{"formula": "ordered In0.4Ga0.2Al0.4N", "sg": "#119", "case": "neutral Ga_Al, 50 atoms per supercell", "xc": "PBEsol", "theoretical widest gap near the Fermi level [eV]": 0.940, "theoretical gap between filled and empty levels [eV]": 0.940}
{"formula": "ZrTi2Sn2S10", "sg": "#12", "xc": "r2SCAN+D3(BJ)", "volume [Å³ per atom]": 22}
{"formula": "V2Ir9Cu", "sg": "#123", "case": "neutral Va_Ir (site 4 of 4), 48 atoms per supercell", "xc": "r2SCAN-L", "density of states within about 0.4 eV of the Fermi level [states/eV per atom]": 0.804}
{"formula": "Sc3Ru2Co (010) surface", "sg": "#65", "case": "6.6 Å slab", "xc": "BEEF-vdW", "density of states within about 0.2 eV of the Fermi level [states/eV per atom]": 1.156}
{"formula": "Ba2ZrPdO6", "sg": "#225", "case": "vanadium on the Zr site, 1/4 substitution", "xc": "SCAN+rVV10", "remark": "doubtful", "net spin moment of the cell [μB]": 0.407, "largest spin moment on one atom [μB]": 0.121}
{"formula": "CsTiTeSe", "sg": "Cc", "xc": "r2SCAN+rVV10", "formation energy [eV per atom]": -1.3}
{"formula": "Nb4AlC3 MAX phase", "case": "P_C (site 1 of 2), doped with 16.7% phosphorus", "xc": "r2SCAN", "lattice constant a [Å]": 3.183, "lattice constant c [Å]": 24.88, "mean distance from the doped site to its 6 nearest neighbours [Å]": 2.587, "change in volume per atom [%]": 5.112}
{"formula": "TaMo15", "sg": "Pm-3m", "case": "neutral Mo vacancy (site 3 of 4), 32-atom cell", "xc": "PBEsol", "density of states within about 0.4 eV of the Fermi level [states/eV per atom]": 0.619}
{"formula": "Y5ScP2As3Sb", "sg": "Cm", "xc": "PBEsol", "volume [Å³ per atom]": 23}
{"formula": "LaCoPbGeSi", "sg": "#44", "xc": "MACE-MPA-0 (machine-learned potential)", "bulk modulus [GPa]": 72}
{"formula": "ordered Mg0.5Hg0.5Te", "sg": "#15", "case": "Al_Mg, doped with 12.5% aluminum", "xc": "r2SCAN", "lattice constant a [Å]": 7.450, "lattice constant b [Å]": 4.852, "lattice constant c [Å]": 14.33, "mean distance from the doped site to its 4 nearest neighbours [Å]": 2.650, "change in volume per atom [%]": -3.346}
{"formula": "Co2ZrSi2", "sg": "I4/mmm", "case": "Hf substituting for Co, 1 in 10", "xc": "r2SCAN", "density of states within about 0.4 eV of the Fermi level [states/eV per atom]": 0.506}
{"formula": "nickel(II) selenide", "sg": "#166", "case": "freestanding sheet, layer count 1", "xc": "rVV10", "density of states within about 0.2 eV of the Fermi level [states/eV per atom]": 0.894}
{"formula": "Ga3Al3P4As2", "sg": "P3m1", "case": "neutral Ga vacancy (site 1 of 3), 48-atom cell", "xc": "optB88-vdW", "remark": "doubtful", "net spin moment of the cell [μB]": 1.022}
{"formula": "GeSi5", "sg": "#31", "case": "Ga_Ge, 1/4 substitution", "xc": "MACE-MPA-0 (machine-learned potential)", "substitution energy [eV]": 0.3}
{"formula": "hafnium triselenide", "sg": "#11", "case": "Lu_Hf, 1/8 substitution", "xc": "MACE-MPA-0+D3(BJ) (machine-learned potential)", "substitution energy [eV]": -0.3}